{"compound": "Mg3Cd2Se5", "space_group": "I-4m2, #119", "method": "HSE06", "crystal density [g cm⁻³]": 4.197, "average nearest-neighbor distance [Å]": 2.603, "a [Å]": 4.270, "c-axis length [Å]": 30.06, "average Cd-site bond length (4 nearest neighbors) [Å]": 2.653}